Sn ad-cluster of 5 atoms on Rh(111), energetically preferred flat adsorption geometry / GGA-PBEsol / minimum intra-cluster Sn-Sn bond length: 3.19 angstrom / d_min(Rh_surf): 2.59 angstrom / q_B(cluster): 2.19 e / sum of the Hirshfeld spin moments of the cluster atoms: 0.0 μ_B / E_adh, frozen free-cluster reference (positive = bound): 16.43 eV